First-principles data

We ran TASK on an O vacancy near the interface of amorphous ZrO2 on amorphous Al2O3 (4.2 Å into the amorphous Al2O3 from interface 2, at a site bonded to 3 Al) (remark: one site in one model; a metastable level in HSE06; includes a wider rearrangement of the stack; a lower structure may be missing; the same calculation in HSE06 missed its lab check) and found that its trap energy E<sub>T</sub> − E<sub>V</sub> for the +2/+1 transition, with respect to the a-ZrO<sub>2</sub> valence band is 4.58 eV.